Computed values

## LiNbO3-type FeO3Sc in R3c
PBEsol results
bulk modulus: 177 GPa

## Mo2PTi in I-42m
r²SCAN results
bulk modulus: 221 GPa

## CdCu2GeS2Se2 in C2
r2SCAN+rVV10 results
bulk modulus: 74 GPa

## O8P2V3 in P21/c
r²SCAN results
bulk modulus: 99 GPa